HSE06 ΔSCF on r2SCAN+rVV10 geometries run on hydroxylated hexagonal La2O3(0001) (10.0 OH/nm²), surface O atom (bonded to H and 2 La, and to Ti of the adsorbate; 0.1 Å above the adsorbate-free surface's top heavy atom) beside the adsorbed product of the step O-H* + Ti(NMe2)4 → O-Ti(NMe2)3* + HNMe2, θ = 0.83 nm⁻² (remark: its lab check passed, but had no case like this; one of several forms of this termination; the surface is metastable, as it has a lower form; the substrate's O line converged slowly; the product may have lower forms; a little less sure, as it converged slowly) finished: ΔBE(O 1s) vs. the substrate peak = 2.55 eV
LAK ΔSCF on r2SCAN geometries run on indium gallium oxide (amorphous, 1 In per 2 Ga), O atom (neighbours Ga at 1.82 Å (which has 4 O), Ga at 1.89 Å (5 O), Ga at 1.99 Å (5 O); 2.56 Å from the defect) at interstitial H (charge -1; as H on metal; nearest metals Ga at 1.5 Å, Ga at 2.5 Å, Ga at 3.0 Å, Ga at 3.1 Å and Ga at 3.3 Å) (remark: not checked against measurements; a learned potential made the glass; usually not the lowest form at this charge; without the cell's charged background, about 0.2 eV higher per unit of positive charge) finished: ΔE_B(O 1s) with respect to the pristine-film O average = -0.31 eV
HSE06 ΔSCF run on Al2O3 on Si(001), O atom (bonded to 1 P at 1.65 Å and 1 Si at 1.67 Å with an angle of 158°; bonded to the added P; 0.1 Å into the Si from the interface) at a Si dangling bond (backed by two Si and one O) with P in place of the Si (charge 0; 0.5 Å into the Si from the interface) in a stack (remark: atoms' shifts narrowly missed their lab check; one small model of the interface) finished: ΔE_B(O 1s) relative to the same atom in the defect-free system = 0.12 eV
HSE06 ΔSCF on r2SCAN geometries run on indium zinc oxide (amorphous, 1 In per 5 Zn), O atom (neighbours Zn at 1.93 Å (which has 4 O), Zn at 2.04 Å (4 O), Zn at 2.07 Å (4 O), In at 2.18 Å (5 O)), defect-free, melt-quenched sample 3 (remark: not checked against measurements; a learned potential made the glass) finished: ΔE_B(O 1s) with respect to the pristine-film O average = -0.40 eV